Computed values

1T-hafnium(IV) sulfide, +4.5% shear strain between [1-100] and [11-20] / rVV10 / strain-induced change in total energy 8.060 meV per atom / shear stress 2.533 GPa
Cd2Hg2SSeTe2 [Cmm2] / LDA / θD from elastic constants 155.5 K
W2RhAl [I4/mmm] / PBEsol (remark: without LO-TO splitting) / highest phonon wavenumber at q = 0 (without LO–TO splitting) 334 cm-1
Na6OTe2 [Fm-3m] / r2SCAN+D3(BJ)-ATM / theoretical min. direct gap 1.398 eV